r2SCAN+rVV10 gives a surface Si atom (bonded to 3 N, and to C of the adsorbate; 0.2 Å below the adsorbate-free surface's top heavy atom; one of 2 alike) beside reacted SiH3(NiPr2) (split into C6H14NSi (on N and Si), H (on Si) and 2 × H (on N)) on bare β-Si3N4(0001) (coverage 0.67 per nm²) (remark: the surface is metastable, as it has a lower form; other products may be lower) a length of the shortest silicon–nitrogen bond of 1.74 angstrom, a max. Si-N bond distance of 1.80 angstrom and a surface–adsorbate Si–C bond length of 1.89 angstrom.